Calculated properties

When non-crystalline Ta0.56Si0.35Hf0.09O2.28 is calculated with r2SCAN+rVV10 (remark: a learned potential made the glass), the volumetric mass density is 5.639 g cm⁻³, the E is 77.7 GPa, the mean cation coordination number is 4.95, the avg. bond length is 1.856 angstrom and the per-atom formation energy is -3.04 eV/atom.
When non-crystalline Zn0.51Al0.35Ga0.07Mg0.07O1.21 is calculated with r2SCAN+rVV10 (remark: a learned potential made the glass), the volumetric mass density is 4.324 g cm⁻³, the E is 107 GPa, the mean cation coordination number is 4.27, the avg. bond length is 1.908 angstrom and the per-atom formation energy is -2.32 eV/atom.
When amorphous Co76B13W11 is calculated with r2SCAN meta-GGA (remark: a learned potential made the glass), the volumetric mass density is 10.31 g cm⁻³, the mean number of nearest neighbours is 12.3, the avg. bond length is 2.481 angstrom and the per-atom formation energy is 0.120 eV/atom.
When amorphous Ge47As14Sb8Te31 is calculated with r2SCAN+rVV10 (remark: a learned potential made the glass), the volumetric mass density is 5.479 g cm⁻³, the E is 36.5 GPa, the mean number of nearest neighbours is 3.18, the avg. bond length is 2.617 angstrom and the per-atom formation energy is 0.0957 eV/atom.
When non-crystalline Ti0.64Ga0.31Ge0.05O1.845 is calculated with r2SCAN+rVV10 (remark: a learned potential made the glass), the volumetric mass density is 4.311 g cm⁻³, the E is 125 GPa, the mean cation coordination number is 5.33, the avg. bond length is 1.928 angstrom and the per-atom formation energy is -2.86 eV/atom.
We ran r2SCAN meta-GGA on a-Ni0.64Ir0.18P0.18 (remark: a learned potential made the glass) and found that its volumetric mass density is 11.13 g cm⁻³, its mean number of nearest neighbours is 11.7, its avg. bond length is 2.510 angstrom and its per-atom formation energy is -0.163 eV/atom.
We ran r2SCAN+rVV10 on non-crystalline In0.59Zn0.19Ga0.17Sn0.05O1.43 (remark: a learned potential made the glass) and found that its volumetric mass density is 6.538 g cm⁻³, its E is 114 GPa, its mean cation coordination number is 5.33, its avg. bond length is 2.096 angstrom and its per-atom formation energy is -1.78 eV/atom.
We ran r2SCAN+rVV10 on non-crystalline Ge0.15Sb0.47Te0.38 (remark: a learned potential made the glass) and found that its volumetric mass density is 5.920 g cm⁻³, its E is 28.5 GPa, its mean number of nearest neighbours is 2.93, its avg. bond length is 2.836 angstrom and its per-atom formation energy is 0.0675 eV/atom.